Simulation summary

A Sn-for-Mg substitution (Sn_Mg) in magnesium aluminate in #63 (on 1 of 6 sublattice sites) was studied in HSE06, where its substitution energy equals 6.94 eV.
The (100) surface of AgSbSe3 in C2/m (13.6 Å film) was studied in HSE06, where its theoretical band gap equals 0.00 eV.
Ca3Mg7Zn2 in R-3m was studied in HSE06, where its density of states within about 0.4 eV of the Fermi level equals 0.490 states/eV per atom.
A Mn-for-Rh substitution (Mn_Rh) in KRhTe₂ in #160 (on 1 of 7 sublattice sites) was studied in r2SCAN, where its substitution energy equals 0.11 eV.
Within HSE06, neutral antisite Pt on the Y sublattice (Pt_Y) (next to 5 Ga and 2 Pt) in Ga₃PtY₄ in #8 (32-atom simulation cell, with respect to the elemental phases) (remark: doubtful: it includes the strain energy of another functional's geometry) is found to have a formation energy of 0.77 eV.
Within PET-MAD-S 1.6 (machine-learned potential), Y3Sn3Ge in Cmcm (remark: doubtful: the cell and its end members may not have kept one structure) is found to have an energy of mixing from Y3Ge4 and Y3Sn4 in the Cmcm structure of 39.10 meV/atom.
An atomically thin sheet of S₂SnTe₂Zr in #6 (3 layers thick) was studied in SOGGA (remark: doubtful), where its work function equals 5.46 eV.
Within SevenNet-l3i5 (machine-learned potential), Al₂GaP₃(110) surface in #36 (7.6 Å thick) is found to have a surface energy of 0.79 J/m2.
Within r2SCAN, neutral antisite Cd on the Ba sublattice (Cd_Ba) in Ba₂CdO₆Te in #225 (30-atom simulation cell, with respect to the elemental phases) (remark: doubtful: the cell's symmetry or starting geometry may have kept it from a lower structure) is found to have a formation energy of 6.30 eV.
Ir₃Mg₂Zn₆ in #12 was studied in r2SCAN, where its formation energy equals -0.27 eV/atom.
Within PBEsol, BaCu₂In(112̄0) surface in #166 (6.7 Å thick) is found to have a density of states within about 0.2 eV of the Fermi level of 0.796 states/eV per atom.
Within MACE-MPA-0 (machine-learned potential), CuS₃ScSn in #36 is found to have a volume of 20.8 Å³/atom.
Within HSE06, Pb₅S₂SeTe₂ in #44 is found to have a volume of 30.3 Å³/atom.
Cs2MgZnTl2F8 in Amm2 was studied in SevenNet-l3i5+D3(BJ) (machine-learned potential), where its volume equals 18.3 Å³/atom.
The (11-20) surface of Co3Ag3Cu in R3m (4.0 Å film) was studied in PBEsol, where its work function equals 4.44 eV.
Within MACE-MPA-0 (machine-learned potential), MnSn(101̄1) surface in #191 (7.4 Å thick) is found to have a surface energy of 1.21 J/m2.
Within HSEsol, a sheet of InSeF in C2/m (1 layer) is found to have a theoretical smallest direct gap of 2.866 eV.
MoS₂Se₂Ta in #26 was studied in PET-MAD-S 1.6 (machine-learned potential) (remark: doubtful: it includes the strain energy of another functional's geometry), where its formation energy equals -0.98 eV/atom.
LaO₆PbSb(112̄0) surface in #149 (8.2 Å thick) was studied in PBEsol, where its ionization potential equals 6.84 eV.
Ge₂NpPd₂ in #139 was studied in PBEsol, where its volume equals 17.7 Å³/atom.
Ta3VW4 in P4/mmm was studied in PBEsol, where its theoretical band gap equals 0.00 eV.
Within HSE06, a vanadium-for-W substitution in a sheet of Ag₂Se₄W (on 1 of 4 sublattice sites) is found to have an electron affinity of 5.68 eV.
Co₃Hf₂Si₄ in #14 was studied in PBEsol, where its lowest optical phonon at the zone centre (negative if imaginary) equals 96.49 cm⁻¹.
Br substituting for S in 1T-TiS2 in P-3m1 (5.56% Br) was studied in r2SCAN+D3(BJ), where its lattice constant a equals 3.413 Å, its lattice constant c equals 5.774 Å, its mean distance from the doped site to its 3 nearest neighbours equals 2.670 Å and its change in volume per atom equals 1.921 %.